Computed values

When the (101) facet of ordered Mg0.4Cd0.6Se (space group I-4m2, no. 119) is calculated with r2SCAN, the specific surface energy is 0.51 J m-2.

We ran r2SCAN on the (100) facet of Rh2O3(II)-type Ga2O3 and found that its specific surface energy is 1.35 J m-2.

We ran r2SCAN+rVV10 on the (10-10) surface of D019 Ti3In (space group P63/mmc) and found that its specific surface energy is 1.90 J m-2.

When the (001) facet of Ca3Zr2O7 (space group I4/mmm, no. 139) is calculated with r2SCAN (remark: perhaps lowered by a distortion), the specific surface energy is 0.76 J m-2.